reaction Al(Cp)* → Al* + (Cp)* on Al/Ru-terminated RuAl(110) / RPBE//rev-vdW-DF2 / Ea,app (from the gas-phase reactant): -1.24 eV